When solid Ru(C5H3BrI)(C5H5) (C5H3BrI has SMILES Brc1c[cH-]cc1I) (molecular crystal, space group P212121, 4 formula units per primitive cell, hypothetical packing copied from the Fe analogue) is calculated with r2SCAN+rVV10//rev-vdW-DF2 (remark: the same calculation in rev-vdW-DF2 missed its lab check on differences between like compounds; melting and decomposition are ignored), the vapour pressure at 25 °C expressed as log₁₀(p/Pa) is -1.7, the vapour pressure at 50 °C expressed as log₁₀(p/Pa) is -0.3, the vapour pressure at 100 °C expressed as log₁₀(p/Pa) is 1.9, the vapour pressure at 150 °C expressed as log₁₀(p/Pa) is 3.5 and the temperature at which the vapour pressure of the solid reaches 1 Torr is 380 K.